First-principles data

Calculations on orthorhombic HgMg2ZnSeTe3 (Amm2, orthorhombic) with DFT-LDA yield a mixing energy relative to HgZn3SeTe3 and HgMg3SeTe3 in the Amm2 structure of 28.89 meV/atom.